orthorhombic MnMg<sub>2</sub>BaTe<sub>4</sub> in Cmcm / r²SCAN+rVV10 / electron effective mass 0.94 m0